Calculated properties

According to r²SCAN+rVV10, the band of the antisymmetric C-H stretch of CH2 bonded to two C (2 modes per cell) at the reacting site after the step O-H* + Ir(MeCp)(chd) → O-Ir(chd)* + MeCpH (chd = 1,3-cyclohexadiene) on hydroxylated (101) face of α-cristobalite SiO₂ with 4.9 OH nm⁻² present as single silanols (lateral cell size 1.6 nm²) (remark: such values missed their lab check in r2SCAN+rVV10; the product may have lower forms) has a harmonic wavenumber (intensity-weighted mean) of 3071 cm-1, an anharmonic wavenumber (Morse estimate) of 2940 cm-1 and a harmonic wavenumber with D in place of H of 2271 cm-1.